Computed values

Calculations on the 11 O atoms (those within 4 Å of the defect) at an O vacancy holding one H (charge +1; as H on metal; the missing O was bonded to 1 In and 2 Ga; nearest metals Ga at 1.8 Å, Ga at 2.0 Å, In at 2.5 Å, In at 3.2 Å and Zn at 3.2 Å) in a-InGaZnO4 model prepared by cooling at 270 K/ps with DFT (r2SCAN) (remark: not checked against measurements; a learned potential made the glass; includes a lasting rearrangement of the glass; without the cell's charged background, about 0.2 eV higher per unit of positive charge) yield an average initial-state O 1s core-level binding energy shift relative to the same atoms in the defect-free structure of 0.34 eV.

Calculations on the 13 O atoms (those within 4 Å of the defect) at an O vacancy (charge +2; the missing O was bonded to 2 In and 1 Zn; nearest metals Zn at 2.2 Å, In at 2.3 Å, In at 2.7 Å, Zn at 3.2 Å and In at 3.3 Å) in amorphous In-Ga-Zn oxide (In:Ga:Zn = 5:1:3) with DFT (r2SCAN) (remark: not checked against measurements; a learned potential made the glass; without the cell's charged background, about 0.2 eV higher per unit of positive charge) yield an average initial-state O 1s core-level binding energy shift relative to the same atoms in the defect-free structure of 0.21 eV.

Calculations on the 90 O atoms in amorphous multicomponent oxide with In, Ga and Zn cations in a mole ratio of 1:1:2 (defect-free quenched configuration #1) with DFT (r2SCAN) (remark: not checked against measurements; a learned potential made the glass) yield an average initial-state chemical shift in O 1s binding energy for the 7 atoms coordinated to 2 In and 2 Zn, with respect to the mean over all oxygen atoms of 0.07 eV, an average initial-state chemical shift in O 1s binding energy for the 4 atoms coordinated to 1 In and 2 Ga, with respect to the mean over all oxygen atoms of 0.00 eV, an average O 1s binding energy of the 4 atoms bound to 1 In, 2 Ga and 1 Zn relative to that of all O atoms (initial-state approximation) of 0.40 eV, an average O 1s binding energy of the 14 atoms bound to 1 In, 1 Ga and 1 Zn relative to that of all O atoms (initial-state approximation) of -0.20 eV, an average O 1s binding energy of the 10 atoms bound to 1 In, 1 Ga and 2 Zn relative to that of all O atoms (initial-state approximation) of 0.32 eV and an average initial-state chemical shift in O 1s binding energy for the 11 atoms coordinated to 1 In and 3 Zn, with respect to the mean over all oxygen atoms of 0.02 eV.